Computed values

Within DFT (r2SCAN), BaAlB4O8(OH)·H2O in C2/c is found to have an occupation n_2p per B atom of 1.1, a mean energy of the filled boron 2p states measured from the valence band edge of -4.60 eV, an occupation n_2p per O atom of 5.0 and a mean energy of the filled oxygen 2p states measured from the valence band edge of -2.73 eV.
NiAl in C2/m was studied in DFT (r2SCAN), where its ε_2 at 3 eV excluding the intraband (Drude) term equals 12 and its ε_2 at 5 eV excluding the intraband (Drude) term equals 11.
BiGaIn in P2₁/m, no. 11 was studied in r2SCAN+rVV10, where its magnitude of e²qQ/h at the Ga site equals 19.4 MHz, its highest ν_NQR(Ga) equals 10.3 MHz, its electric field gradient V_zz at Bi equals -23.5 ×10²¹ V/m², its electric field gradient asymmetry η at the bismuth nucleus equals 0.18, its magnitude of e²qQ/h at the Bi site equals 239 MHz and its highest ν_NQR(Bi) equals 39.8 MHz.
Within DFT (r2SCAN), In₃AuSr in I4mm, no. 107 is found to have an electric field gradient V_zz at Sr of 3.67 ×10²¹ V/m², an electric field gradient asymmetry η at the strontium nucleus of 0.00, a magnitude of e²qQ/h at the Sr site of 27.1 MHz and a highest ν_NQR(Sr) of 4.52 MHz.
NbGdNaKO₅ in P4/nmm, no. 129 was studied in DFT (r2SCAN), where its m*_DOS (electrons) equals 0.55 m_0, its effective density of states in the conduction band at 300 K equals 1e+19 cm^-3, its gap to the next-higher conduction band in the same spin channel equals 0.17 eV, its energy separation to the opposite-spin conduction band minimum equals 0.16 eV, its m_h equals 1.4 m_0 and its m*_DOS,h equals 1.8 m_0.
MgRa₂PoO₆ in Fm3̄m, no. 225 was studied in r2SCAN shifted to the HSE06 gap, where its refractive index in the long-wavelength limit equals 2.09, its high-frequency dielectric constant ε_∞ equals 4.37, its refractive index at a wavelength of 589 nm equals 2.39, its energy at which direct absorption first reaches 1 per micrometre equals 2.09 eV, its calculated onset energy in excess of the band gap E_g equals 0.31 eV and its energy at which direct absorption first reaches 10 per micrometre equals 3.32 eV.
Within r2SCAN shifted to the HSE06 gap, AgNa₂RbF₈ in P1̄, no. 2 is found to have a refractive index in the long-wavelength limit of 1.67, a high-frequency dielectric constant ε_∞ of 2.78, a refractive index at a wavelength of 589 nm of 1.75, a double refraction at long wavelengths of 0.126, a 589 nm birefringence of 0.168 and an energy at which direct absorption first reaches 1 per micrometre of 2.38 eV.
Within DFT (r2SCAN), β-Zn2V2O7 in C2/m is found to have an average atomic basin volume of zinc from Bader analysis of 9.5 Å3, an average atomic basin volume of vanadium from Bader analysis of 7.1 Å3 and an average atomic basin volume of oxygen from Bader analysis of 14.3 Å3.
YGeSe in P4/nmm was studied in DFT (r2SCAN), where its shear modulus equals 47.6 GPa, its Young's modulus equals 119 GPa, its Poisson coefficient equals 0.24, its ρ equals 5.90 g/cm3, its K equals 76.6 GPa and its universal anisotropy index A^U equals 0.45.
Cu₉Mg₂Nd in P6₃/mmc, no. 194 was studied in DFT (r2SCAN), where its density of states at the Fermi level equals 0.37 per eV per atom.
Ge₃AsP₂ in C2/m, no. 12 was studied in r2SCAN+rVV10, where its C46 equals 18.6 GPa.
AuCoO₂ in R3̄m, no. 166 was studied in r2SCAN+U shifted to the HSE06 gap, where its ordinary-ray index of refraction at a wavelength of 589 nm equals 4.49 and its refractive index n_c at 589 nm equals 3.41.